[PBE+D3(BJ)] TaSTe, nanosheet: lattice constant a = 3.495 Å, mean NN distance = 2.578 Å, separation of the outermost nuclei along the surface normal = 3.362 Å
[DFT-PBE] RuIr (P4/mmm), (3,3) superlattice: calculated density = 17.20 g/cm³, mean NN distance = 2.703 Å, lattice constant a = 2.714 Å, unit-cell edge length c = 11.53 Å, average bond length from Ir to its 12 closest atoms = 2.726 Å, average bond length from Ru to its 12 closest atoms = 2.705 Å
[SevenNet-l3i5 (machine-learned potential)] CrFeTe2 (Pmmn), (2,2) superlattice: V/N = 21.3 Å³/atom
[SevenNet-0 (machine-learned potential)] InAlPSb (P3m1): formation energy = -0.23 eV/atom
[DFT-PBEsol] Mg2CdZnSe4 (C2/m): V/N = 20.4 Å³/atom
[DFT (LDA)] WS2 (tungsten disulfide), nanosheet, bilayer, 0° twist, S atop W: interlayer binding energy Eb of the two sheets = 0.194 J m⁻²
[PET-OMat-S+D3(BJ) (machine-learned potential)] CdZn3SeSTe2 (P3m1), (1,1) superlattice: formation energy = -0.47 eV/atom
[DFT (LDA)] SnSb2Te4, nanosheet (remark: doubtful: it includes the strain energy of another functional's geometry): formation energy = -0.06 eV/atom
[PET-OMAD-S (machine-learned potential)] ZrTi2VSi2Ge2 (Pmmm), (2,2) superlattice: formation energy = -0.48 eV/atom
[DFT (LDA)] K4Cl2IBr (P2/m), (3,3) superlattice: formation energy = -1.98 eV/atom
[PET-OMat-S (machine-learned potential)] Co6AgIr (P-6m2), 1 + 1 superlattice: bulk modulus K = 167 GPa
[vdW-DF] WSSe, nanosheet, 2L, θ = 0°, Se-over-hollow registry: interlayer binding energy Eb of the two sheets = 0.306 J m⁻²
[DFT (LDA)] LaYCF (R3m), (1,1) superlattice: electronic density of states near the Fermi level (within about 0.4 eV) = 0.336 states/eV per atom
[DFT-PBE] TaNbC2 (P-3m1): V/N = 11.3 Å³/atom
[SevenNet-l3i5 (machine-learned potential)] TiSiN2O (Cc): formation energy = -1.75 eV/atom
[HSEsol] PtSSe, nanosheet, bilayer, one layer rotated by 180°, Se directly above Se (remark: doubtful): electron affinity χ = 5.17 eV